{"formula": "KCoHfSe3", "sg": "P21/m, No. 11", "xc": "DFT (r2SCAN)", "shortest Co–Se distance [Å]": 2.42, "shortest Hf–Se distance [Å]": 2.61, "shortest K–Se distance [Å]": 3.26}
{"formula": "Y2Co15Cu2", "sg": "R-3m, No. 166", "xc": "DFT (r2SCAN)", "closest Co–Co contact distance [Å]": 2.36, "closest Cu–Cu contact distance [Å]": 2.37, "shortest Y–Cu distance [Å]": 2.90}